Calculated properties

formula  space group  system  method  remark  result  measured
gaseous Ru(Me-amd)(CO)  -  name: carbonyl(N,N'-dimethylacetamidinato)ruthenium  ωB97M-V//ωB97X-D3(BJ)  -  electronic energy difference E(quartet) − E(doublet) 0.42 eV  -
PH3 adsorbed on hydroxylated hexagonal La2O3(0001), with 10.0 OH per nm²  -  coverage 0.83 per nm², intact  r2SCAN+rVV10  one of several forms of this termination; the surface is metastable, as it has a lower form; a bond of the surface opens  shortest bond from adsorbate P to surface La 3.36 Å; largest Δr(P–H) upon adsorption -0.005 Å  -
gas-phase dissociative ionization e⁻ + SnCl4(SMe2) → SnCl4 + Me2S⁺ + 2 e⁻  -  -  ωB97M-V//ωB97X-D3(BJ)  not checked against measurements  thermochemical onset at 0 K 9.05 eV  -
two-atom system of uncharged Cr and Br in free space  -  spin treatment: unrestricted, state: lowest found  scalar-relativistic r2SCAN  -  N↑ − N↓ at 1.2 Å separation 5; N↑ − N↓ at 1.3 Å separation 5; N↑ − N↓ at 1.4 Å separation 5; N↑ − N↓ at 1.5 Å separation 5; N↑ − N↓ at 1.6 Å separation 5; N↑ − N↓ at 1.8 Å separation 5  -
substitutional nitrogen impurity (N_O) in amorphous In-Ga-Zn-O of composition In:Ga:Zn = 10:1:1  -  O site originally coordinated by Zn (1.97 Å), two In (2.13 and 2.21 Å) and Ga (2.15 Å)  DFT-r2SCAN  a learned potential made the glass; not checked against measurements, and a related check on crystals missed; a single hole may be bound too weakly; one site in one model  effective correlation energy U 0.47 eV  -
solid C12H28GeO4 (SMILES CC(C)[O][Ge]([O]C(C)C)([O]C(C)C)[O]C(C)C)  -  molecular solid, I41/a, 2 f.u. per primitive cell  rev-vdW-DF2  this method missed its lab check on differences between like compounds  zero-point energy change on sublimation -3.8 kJ mol⁻¹  -
surface-bound SiCl₄ on silicon-terminated C54-TiSi₂(111)  -  -  optB88-vdW//rev-vdW-DF2  the same calculation in rev-vdW-DF2 missed its lab check  ΔE_ads (negative for stable adsorption) -0.49 eV; formation energy E_f with respect to gaseous HCl, SiH₄ and H₂ -3.75 eV  -
orthorhombic Pca2₁ HfO₂ with Zr on 50% of cation sites, the dopants ordered in consecutive neighbouring cation planes perpendicular to the polar phase's b axis  -  σ = 0, Hf₁₆Zr₁₆O₆₄ cell, lowest unconstrained +P → −P path found for 32 f.u.  DFT-PBEsol  not checked against measurements  ferroelectric switching barrier 58.1 meV per formula unit  -
the gas-phase dissociative ionization e⁻ + PH2Me → PH2⁺ + CH3 + 2 e⁻  -  -  PBE0-D3(BJ)//ωB97X-D3(BJ)  not checked against measurements  thermochemical onset at 0 K 12.95 eV  -
amorphous InGaZnO_x (In/Ga/Zn molar ratio 1/3/2)  -  Ga atom (bonded to 5 O; 3.93 Å from the defect) at an O vacancy holding two H (charge 0; as two H on metals; the missing O was bonded to 2 In, 1 Ga and 1 Zn; nearest metals In at 1.6 Å, Ga at 1.8 Å, Zn at 2.7 Å, In at 3.3 Å and Ga at 3.8 Å)  DFT-r2SCAN  not checked against measurements; a learned potential made the glass; the structure isn't a minimum in HSE06; includes a lasting rearrangement of the glass; with the core hole its sign may differ  Ga 1s binding energy shift in the initial-state approximation, relative to the Ga mean in the pristine film -0.05 eV; Ga 1s BE shift (initial state only, same atom, defective minus pristine) 0.15 eV  -
the reaction AlF* → Al* + F* on Rh(111)  -  -  harmonic transition-state theory on optB88-vdW//rev-vdW-DF2  the same calculation in rev-vdW-DF2 missed its lab check on barriers  log10 k_fwd (s⁻¹) at 200 °C -11.1; log10 k_fwd (s⁻¹) at 300 °C -7.0; log10 k_fwd (s⁻¹) at 400 °C -4.0; log10 of the reverse rate coefficient in s⁻¹ per surface site at 300 °C, for unit coverages of the reacting species 12.0; log10 of the reaction probability per incident gas molecule at 300 °C 0.0  -
La₃Ni₂B₂N₃  I4/mmm  after r2SCAN structural relaxation  r2SCAN with spin–orbit coupling + Boltzmann transport with a constant mean free path  the same calculation in r2SCAN missed its lab check; so anisotropic that a polycrystal's value can lie far from the mean  ordinary low-field Hall coefficient R_H for B ∥ a at 295 K (negative for electrons) -4.24 ×10⁻¹⁰ m³/C; low-field ordinary Hall coefficient R_H at 295 K for B ∥ c -1.39 ×10⁻¹⁰ m³/C; ordinary R_H at 295 K (low-field limit, directional average, negative if electron-like) -3.29 ×10⁻¹⁰ m³/C  -
amorphous InGaZnO_x (In/Ga/Zn molar ratio 3/1/2)  -  Zn atom (neighbours O at 1.85, 1.87 and 1.99 Å; nearest metal Zn at 3.10 Å; 1.89 Å from the defect) at an O vacancy (charge +2; the missing O was bonded to 3 In and 1 Zn; nearest metals Zn at 1.9 Å, In at 2.3 Å, In at 2.4 Å, In at 2.6 Å and In at 3.4 Å)  r2SCAN ΔSCF  not checked against measurements; a learned potential made the glass; includes a lasting rearrangement of the glass; without the cell's charged background, about 0.2 eV higher per unit of positive charge  Zn 2p chemical shift in binding energy, referenced to the average of all Zn sites in the defect-free film 0.64 eV  -
non-crystalline InGaZnO₄ formed by cooling at 270 kelvin per picosecond  -  O atom (bonded to 1 In and 2 Ga; 2.78 Å from the defect) at an O vacancy (charge +2; the missing O was bonded to 1 Ga and 2 Zn; nearest metals Zn at 2.2 Å, Zn at 2.4 Å, Ga at 2.5 Å, Ga at 2.7 Å and Ga at 2.7 Å)  DFT-r2SCAN  not checked against measurements; a learned potential made the glass; includes a lasting rearrangement of the glass; without the cell's charged background, about 0.2 eV higher per unit of positive charge; with the core hole its sign may differ  O 1s binding energy shift in the initial-state approximation, relative to the O mean in the pristine film -0.34 eV; O 1s BE shift (initial state only, same atom, defective minus pristine) 0.08 eV  -
amorphous In-Ga-Zn oxide (In:Ga:Zn = 2:1:1)  -  Ga atom (neighbours O at 1.83, 1.87 and 1.95 Å; H at 1.53 Å; nearest metal Zn at 2.78 Å; 1.53 Å from the defect) at an O vacancy holding one H (charge -1; as H on metal; the missing O was bonded to 1 Ga and 2 Zn; nearest metals Zn at 1.6 Å, Ga at 1.6 Å, Zn at 2.2 Å, Zn at 2.6 Å and In at 3.3 Å)  DFT-r2SCAN  such values missed their lab check; a learned potential made the glass; the structure isn't a minimum in HSE06; it may ionize in a larger cell; metals trap two of the electrons, and in HSE06 such forms are almost never as stable as charge +1; the sign means little, as η is near 1  gallium-71 quadrupolar coupling C_Q 27.8 MHz; quadrupolar asymmetry 0.97  -
zinc-blende GaP  F-43m  Cr on Ga's site  DFT-HSE06  less sure for a partly filled d or f shell; a charge may not be stable; this method missed its lab check  trap level E_t − E_v (2-/-) 2.02 eV; trap depth E_c − E_t (2-/-) 0.24 eV  GaP (F-43m): defect level above the valence band 1.85 eV (for Cr, double acceptor (2-/-), substitutional on cation site); GaP (zincblende, F-43m): defect level below the conduction band 0.5 eV (for Cr, deep acceptor, second level)
Langmuir–Hinshelwood step TiF₄* + H* → TiF₃* + HF* on the Al-terminated (110) face of γ-TiAl  -  -  harmonic transition-state theory on r2SCAN+rVV10//rev-vdW-DF2  the same calculation in rev-vdW-DF2 missed its lab check on barriers; the energy of spin polarization is rev-vdW-DF2's; the slab's lower magnetic state isn't used  log10 of the reverse rate coefficient in s⁻¹ per surface site at 300 °C, for unit coverages of the reacting species 12.0  -
bare Cu(111)  -  tetrakis(dimethylamido)hafnium adsorbed on a full inhibitor layer of iodoethane (bound by EtI → C2H5* + I*; 2.7 per nm²), 1.48 nm² cell  optB88-vdW//r2SCAN+rVV10  not checked against measurements  energy of molecular adsorption, with negative values meaning bound -0.89 eV  -
two-atom system of uncharged Be and Tc in free space  -  spin treatment: unrestricted, state: lowest found  scalar-relativistic r2SCAN  -  N↑ − N↓ at 0.8 Å separation 1; N↑ − N↓ at 0.9 Å separation 1; N↑ − N↓ at 1 Å separation 1; N↑ − N↓ at 1.1 Å separation 3; N↑ − N↓ at 1.2 Å separation 3; N↑ − N↓ at 1.5 Å separation 3  -
Pca2_1 HfO₂ (111) slab in vacuum (5 cation layers)  -  bulk P along [001], 4 surface oxygen per face per 45 Å² cell replaced, each by 2 fluorine atoms  one-shot HSE06 on r2SCAN+rVV10 orbitals and geometries  this method missed its lab check; the k-mesh can miss a band edge  ionisation energy from the bulk band edge (polarisation's positive face) 9.37 eV; ionisation energy from the bulk band edge (polarisation's negative face) 10.75 eV  -
adsorbate-free In₂O₃(111) (bixbyite)  -  reaction In* + 3 H(Me2amd)(g) → In vacancy holding 3 H + In(Me2amd)3(g) (Me2amd = N,N'-dimethylacetamidinate) at a top In atom (originally bonded to 5 O), simulation cell with a 1.78 nm² cross-section parallel to the surface  HSE06-D3(BJ)//r2SCAN+rVV10  r2SCAN+rVV10 missed its lab check on which materials etch  overall reaction energy per atom removed -0.05 eV  -
BH₂⁻ + PH₃ channel of dissociative attachment to BH₂(PH₃) in the gas phase  -  -  r2SCAN-D4//ωB97X-D3(BJ)  not checked against measurements; a ground state's spin is unsure  thermochemical onset at 0 K 1.22 eV  -
InCl3 adsorbed on bare α-Al2O3(0001)  -  coverage 0.73 per nm², intact  r2SCAN+rVV10  -  shortest bond from adsorbate Cl to surface Al 2.30 Å; shortest bond from adsorbate In to surface O 2.18 Å; largest Δr(In–Cl) upon adsorption 0.212 Å  -
alpha-quartz GeO2  P3121  N on O's site  DD-RSH-CAM  this charge state isn't settled  closest nitrogen–germanium distance, charge state -1 1.72 Å; N dopant offset from the lattice site at q = -1 0.27 Å  -
wurtzite ZnO  P6₃mc  magnesium–vacancy complex (MgZn–VZn), charge 0, spin 1, about C1 symmetry, nucleus: Zn with 4 O at 1.93 to 2.01 Å, 3.97 Å from the atom with the most spin  r2SCAN on HSE06 geometries  the isotropic part lacks core polarization  ⁶⁷Zn Fermi contact parameter a -9.75 MHz; ⁶⁷Zn anisotropic hyperfine constant b (A∥ = a + 2b) 1.26 MHz  -
antiparallel-stacked SnSe₂ bilayer in the AbC AcB configuration  -  under -4% biaxial strain, stacking listed bottom to top, anions in uppercase  optB86b-vdW  not checked against measurements  electrostatic potential difference (vacuum above minus vacuum below) 18.8 mV; rigid-layer shear mode frequency 15.8 1/cm; LB mode frequency (rigid-layer approximation) 26.3 1/cm; average electrostatic potential at the top-layer atoms relative to the bottom-layer atoms 24.1 mV  -
cluster of 2 Cu atoms on Mo(110) precovered with 0.5 ML of O at threefold sites in a (2×1) pattern  -  lowest-energy geometry found, no chemical reaction with the support  DFT-PBEsol  the same calculation in r2SCAN+rVV10 missed its lab check; rests on an intact structure that is metastable against reacting with the surface  energy per atom to break the cluster up completely into isolated adatoms on the surface 0.20 eV; single-atom removal energy, referenced to an isolated adatom on the surface 0.39 eV; energy per metal atom referenced to the bulk phase of the metal 0.87 eV; average energy per atom needed to remove all atoms of the cluster from the surface to vacuum as free atoms 3.21 eV  -
reaction NH₂* + O* → NH* + OH* on the Al/Co-terminated CoAl(110) surface  -  -  harmonic transition-state theory on r2SCAN+rVV10//rev-vdW-DF2  the same calculation in rev-vdW-DF2 missed its lab check on barriers; the slab's lower magnetic state isn't used  log10 of the reverse rate coefficient in s⁻¹ per surface site at 300 °C, for unit coverages of the reacting species 6.0  -
surface reaction CHCHO_ads → C₂H₂_ads + O_ads on single-crystal W(110)  -  -  RPBE//rev-vdW-DF2  not checked against measurements  surface reaction energy ΔE, each adsorbate in its own cell -2.61 eV  -
formation of the SbF₃⁺/F⁻ ion pair in electron collisions with free SbF₄ molecules  -  -  CCSD(T)//ωB97X-D3(BJ)  not checked against measurements  thermochemical onset at 0 K 10.29 eV  -
decomposition CH₂NH* → CHNH* + H* over Si-terminated IrSi(011), indexed with b < a < c  -  -  r2SCAN+rVV10//rev-vdW-DF2  the same calculation in rev-vdW-DF2 missed its lab check  E_TS − E_IS, with the adsorbed reactant as initial state 0.43 eV; transition-state level on the energy profile, with the gas-phase reactant as zero -1.54 eV  -
cadmium telluride (CdTe)  F4̄3m  ISF lying in the (111) plane, ε_⊥ = −3% (tension positive), energies as enthalpies at the resulting constant normal stress  HSE06 on r2SCAN geometries  not checked against measurements  fault energy per unit area 12.7 mJ/m²  -